Simulation summary

| Crystal | Symmetry | System | Functional | Remark | Result |
|---|---|---|---|---|---|
| MgO | Fm-3m | vanadium (V, which isn't a vacancy) on Mg's site, net spin 0 μB at charge +3 and 1 μB at charge +2 | HSE06 | - | (+3/+2) defect level above the top of the valence band 0.44 eV; (+3/+2) defect level below the bottom of the conduction band 6.10 eV |
| luzonite AlGa3As4 | - | B at an interstitial site, ordered alloy | r²SCAN with HSE06 band edges | a lower state may be missing; a charge may not be stable | (+1/0) defect level above the top of the valence band 1.10 eV; (+1/0) defect level below the bottom of the conduction band 0.57 eV; (0/-1) defect level above the top of the valence band 1.17 eV; (0/-1) defect level below the bottom of the conduction band 0.50 eV |
| cubic yttrium oxide | Ia-3, no. 206 | Ge-Si pair (Ge_{Y}–Si_{Y}), energetically preferred configuration in each charge state | DD-r²SCAN | its two charges lie on unlike sites or axes; not checked against measurements | (+2/0) defect level above the top of the valence band 4.17 eV; d(ET − EV)/dp, +2/0 level 45 meV/GPa; pressure coefficient of EC − ε(+2/0) -16 meV/GPa |
| α-alumina | R-3c, no. 167 | Te-on-O substitution, net spin moment: 1 μB for charge +3, 0 μB for charge +2, metastable defect configuration for charge +2 | HSE06 | one charge is never the lowest (negative U) | (+3/+2) defect level above the top of the valence band 3.59 eV; (+3/+2) defect level below the bottom of the conduction band 4.53 eV |
| adatom of Ni on the Se face of free-standing Janus 2H-WSSe monolayer | - | - | rev-vdW-DF2 | such values missed their lab check | (+1/0) defect level above the top of the valence band -0.29 eV; (+1/0) defect level below the bottom of the conduction band 2.03 eV; (+1/0) transition level referenced to vacuum -5.93 eV; (0/-1) defect level above the top of the valence band 1.99 eV; (0/-1) defect level below the bottom of the conduction band -0.25 eV; (0/-1) transition level referenced to vacuum -3.65 eV |
| monoclinic ZrO2 | P21/c | Al on Zr's site next to C on O's site, in its lowest form at each charge | HSE06 | not checked against measurements | (+2/+1) defect level above the top of the valence band 3.29 eV; d(ET − EV)/dp, +2/+1 level -12 meV/GPa; pressure coefficient of EC − ε(+2/+1) 8 meV/GPa |
| monoclinic hafnium oxide | - | Mg-S pair (Mg_{Hf}–S_{O}), energetically preferred configuration in each charge state | DD-r²SCAN | its two charges lie on unlike sites or axes; not checked against measurements | (+2/0) defect level above the top of the valence band 2.97 eV; d(ET − EV)/dp, +2/0 level 11 meV/GPa; pressure coefficient of EC − ε(+2/0) -4 meV/GPa |
| Nb_ad on free-standing ML 2H-WS2 | - | - | r²SCAN+rVV10 | such values missed their lab check | (+2/+1) defect level above the top of the valence band -0.22 eV; (+2/+1) defect level below the bottom of the conduction band 2.19 eV; (+2/+1) transition level referenced to vacuum -6.17 eV |
| hexagonal La2O3 | P-3m1 | In on La's site | r²SCAN with HSE06 band edges | r2SCAN misplaces the host's 4f levels; the carriers may be the host's own; a charge may not be stable; the host's gap may be too narrow; the carriers probably lie mostly on the host's atoms | (+2/0) defect level above the top of the valence band 1.08 eV; (+2/0) defect level below the bottom of the conduction band 4.21 eV |
| carbon | Fd-3m, no. 227 | Cr substitutional, net spin moment: 2 μB for charge 0, 1 μB for charge -1 | HISS | this method missed its lab check | (0/-1) defect level above the top of the valence band 4.44 eV; (0/-1) defect level below the bottom of the conduction band 1.58 eV |
| rhombohedral lanthanum aluminate | R-3c, no. 167 | Si at an interstitial site | G₀W₀@r²SCAN + r²SCAN relaxation energies | r2SCAN misplaces the host's 4f levels; a lower state may be missing; a charge may not be stable; the host's gap may be too narrow; not converged with the cell's size; not checked against measurements | (+3/+2) defect level above the top of the valence band 3.41 eV |
| cubic boron arsenide | - | Ti-on-B substitution, energetically preferred configuration in each charge state | HSE06 | not checked against measurements | (+1/0) defect level above the top of the valence band 0.53 eV; d(ET − EV)/dp, +1/0 level 42 meV/GPa; pressure coefficient of EC − ε(+1/0) -48 meV/GPa |
| AlIn3As4 | P-43m, no. 215 | Se-on-As substitution, ordered alloy | r²SCAN+rVV10 with HSE06 band edges + a hydrogenic model with r²SCAN's band mass | spin-orbit coupling matters here, and is left out; this method missed its lab check | (+1/0) defect level above the top of the valence band 1.03 eV; (+1/0) defect level below the bottom of the conduction band 0.00 eV |
| zircon-type ZrSiO4 | - | P-on-O substitution | HSE06 | an unsure finite-size correction; the host's gap may be too narrow; not checked against measurements | (+7/+5) defect level above the top of the valence band 1.77 eV; (+7/+5) defect level below the bottom of the conduction band 4.69 eV |
| wurtzite aluminum nitride | - | Mg-Ti pair (Mg_{Al}–Ti_{Al}), energetically preferred configuration in each charge state | HSEsol | its two charges lie on unlike sites or axes; not checked against measurements | (0/-1) defect level above the top of the valence band 4.18 eV; d(ET − EV)/dp, 0/-1 level 14 meV/GPa; pressure coefficient of EC − ε(0/-1) 28 meV/GPa |
| 4H-SiC | P63mc | Be on Si's site next to P on C's site, in its lowest form at each charge | r2SCAN | not checked against measurements | (0/-1) defect level above the top of the valence band 0.53 eV; d(ET − EV)/dp, 0/-1 level 7 meV/GPa; pressure coefficient of EC − ε(0/-1) -5 meV/GPa |